Simulation summary

Na5PuO6 [C2/m]; rVV10+U; maximum atom-resolved spin moment: 1.413 μB
K2RuBr6 (001) surface [C2/m], thickness t = 11.8 Å; DFT-r2SCAN; maximum atom-resolved spin moment: 1.509 μB
PbBi3Fe3TiO12 [P1]; vdW-DF-cx (remark: not the ground state); maximum atom-resolved spin moment: 3.974 μB
In2CrTeO8 (010) surface [Cmmm], thickness t = 10.3 Å; DFT-r2SCAN; maximum atom-resolved spin moment: 1.903 μB
Co3PtNi2 [C2/m], (110) surface, 9.7 Å film; HSE12s (remark: doubtful: the run may have ended in a false, metastable or unconverged electronic or spin state); maximum atom-resolved spin moment: 2.557 μB
BaLaNiRuO6 (100) surface [I-4], thickness t = 8.3 Å; DFT-r2SCAN; maximum atom-resolved spin moment: 1.737 μB
6H-perovskite Ba3CaRu2O9; DFT-r2SCAN (remark: not the ground state); maximum atom-resolved spin moment: 1.308 μB
ZnN2H4Te [P21], neutral V_H defect (site 4 of 4), 32-atom supercell; DFT-PBEsol (remark: doubtful: differences from other cells or methods may come from unequal k-meshes, smearings or other settings); maximum atom-resolved spin moment: 0.235 μB
BaH5O3Br [P4/nmm], N_O defect (1-fold site), 1 out of 12; HISS (remark: doubtful: the result may have an error that comes from the set-up or the analysis); maximum atom-resolved spin moment: 0.303 μB
Ba2VO4 (001) surface [I4/mmm], thickness t = 19.9 Å; DFT-HSE06; maximum atom-resolved spin moment: 0.977 μB
Mn2CoO6, Fe_Mn defect in a sheet, with 25% iron; HSE03 (remark: not the ground state; doubtful); maximum atom-resolved spin moment: 3.028 μB
VOF3, neutral v_O defect in a sheet, 40-atom supercell; DFT (LDA) (remark: doubtful: differences from other cells or methods may come from unequal k-meshes, smearings or other settings); maximum atom-resolved spin moment: 1.805 μB